crystal	space group	system	functional	remark	result
K2O6TaZr	Fm-3m	neutral K vacancy defect, 30-atom host supercell	DFT (PBEsol)	-	density of states within about 0.4 eV of the Fermi level 0.572 states/eV per atom
Sc4SbTe3	Cmmm	neutral Sb vacancy, 32-atom cell	DFT (PBEsol)	-	density of states within about 0.4 eV of the Fermi level 0.640 states/eV per atom
IrLaRhSb2	P4/nmm	-	SevenNet-l3i5 (machine-learned potential)	-	shear modulus (Hill average) 11.76 GPa; Young's modulus (Hill average) 34.06 GPa; elastic constant C11 137.3 GPa; elastic constant C12 86.18 GPa; elastic constant C13 100.0 GPa; elastic constant C33 144.1 GPa
V6CrOs4Ru	Imm2	-	DFT (r2SCAN)	-	mean distance from Os to its 8 nearest neighbours 2.590 Å
SnGe13	P1	neutral Sn interstitial, 28-atom cell	optB88-vdW	doubtful: a label or description may not fit the structure that was computed	density of states within about 0.4 eV of the Fermi level 0.153 states/eV per atom
ZrSi2O6	C2/c	-	DFT (r2SCAN)	-	calculated smallest direct gap 5.670 eV
Ba3Hf2MnO9	P-3m1	neutral interstitial Li atom, 30-atom host supercell, chemical potentials taken from the elemental phases	DFT (r2SCAN)	-	formation energy 0.44 eV
PdZn5(10-10) surface	P-62m	slab thickness = 16.3 Å	PET-OMAD-S (machine-learned potential)	-	surface energy 1.19 J/m²
AlIrPdZr(110) surface	F-43m	slab thickness = 6.7 Å	r2SCAN+rVV10	-	work function 4.22 eV
Mg3PtSi2Y3	P31m	-	hybrid DFT (HSE06)	-	density of states within about 0.4 eV of the Fermi level 0.255 states/eV per atom
Ca2Ga6La	P-31m	neutral Ca vacancy defect, 54-atom host supercell	hybrid DFT (HSE06)	doubtful: the cells may differ in a second way, such as a distortion that only some of them made, so their differences needn't come from the stated change	density of states within about 0.4 eV of the Fermi level 0.374 states/eV per atom
PdTiZr	P4/mmm	-	r2SCAN+D3(BJ)-ATM	-	formation energy -0.46 eV per atom
MoP	-	(110) film, ~8 Å thick	HSE12	-	calculated band gap 0.00 eV
Hf2MoPtSi2	Pmn21	-	PET-MAD-S 1.6 (machine-learned potential)	-	formation energy -0.92 eV per atom
CrB-type AlHf	-	-	DFT-LDA	-	density of states within about 0.2 eV of the Fermi level 0.604 states/eV per atom; mean Fermi velocity 4.494 10⁵ m/s
TiRuRhIn	F-43m	neutral Ti-on-In antisite, 32-atom cell, from the pure elements	r2SCAN+rVV10	-	formation energy -0.76 eV
Co3Ni2Si10	I4/mmm	-	DFT (r2SCAN)	-	density of states within about 0.4 eV of the Fermi level 0.197 states/eV per atom
MgCd2HgTe4	P3m1	-	hybrid DFT (HSE06)	-	mean electron effective mass 0.09 electron masses
Sr6Y3CdAg5	C2/m	far pair	r2SCAN+D3(BJ)-ATM	-	density of states within about 0.4 eV of the Fermi level 0.885 states/eV per atom
pyrope garnet Al2Mg3O12Si3	-	neutral O vacancy defect, 80-atom host supercell, chemical potentials taken from the elemental phases	optB86b-vdW	doubtful: it includes the strain energy of another functional's geometry	formation energy 6.10 eV
CsF6Pt(11-20) surface	R-3m	slab thickness = 8.0 Å	hybrid DFT (HSE06)	-	work function 8.95 eV
IrLa2(10-10) surface	P-3m1	slab thickness = 3.6 Å	vdW-DF	-	surface energy 1.16 J/m²
Pd2Si	P4/nmm	Ge substituting for Si, substitution level 1/8	DFT (PBEsol)	-	density of states within about 0.4 eV of the Fermi level 0.184 states/eV per atom
SSb2Sc3(10-10) surface	P-3m1	slab thickness = 13.6 Å	DFT (r2SCAN)	-	mean distance to the nearest neighbour 2.711 Å; distance between the film's outermost nuclei 12.98 Å; shortest distance between two atoms 2.453 Å